Computed values

HSE06+D3(BJ) gives Al2Se2S (Cm) (on the lattice of Ga2Se2S) a theoretical band-gap energy of 2.93 eV.
WC gives Mn₂GaB₆ (No. 166) (constrained to the Al₂GaB₆ lattice) a theoretical band-gap energy of 0.00 eV.
AM05 gives GaGeO₃ (No. 162) (-1.2% uniaxial deformation along [11-20]) a theoretical band-gap energy of 2.35 eV.
GW (G0W0@r2SCAN) gives MgMn₅SSe₅ (No. 8) (constrained to the Ca₅MgSSe₅ lattice) a theoretical band-gap energy of 1.40 eV.
HISS predicts that CdZn₂Se₃ (No. 156) (under 1.5 GPa pressure) has a theoretical band-gap energy of 2.34 eV.
MS-B86bl predicts that Cd3Sn3S2Se4 (P-3m1) (on the lattice of Pb3Sn3S2Se4) (remark: doubtful: the gap is so narrow that the bands may be crossed or inverted) has a theoretical band-gap energy of 0.04 eV.
r2SCAN+rVV10 gives BaBi₂Te₄ (No. 166) a theoretical band-gap energy of 0.78 eV.
MS2 predicts that FeTe (Fm-3m) (remark: not the ground state) has a theoretical band-gap energy of 0.00 eV.
PBEsol gives PbGeSeTe (No. 160) a theoretical band-gap energy of 0.41 eV.
DD-PBE0 predicts that ordered Mg₀.₅Cd₀.₅O (No. 166) (-1% (0001) biaxial strain) has a theoretical band-gap energy of 3.29 eV.
LDA predicts that BeAg₂I₂Br₂ (No. 42) has a theoretical band-gap energy of 2.14 eV.
PBEsol+D3(BJ) predicts that CaHgSe2 (R-3m) has a theoretical band-gap energy of 0.75 eV.